Simulation summary

* AgAu₄, (001)-oriented film, film thickness ~7 Å, {110}-oriented with respect to the parent cubic axes, Ni in place of the outermost Au: PBE N(E) within ~0.2 eV of E_F 1.268 states/eV per atom, spin polarisation near the Fermi level -59.08 %, largest local spin magnetic moment μ_spin 0.460 μ_B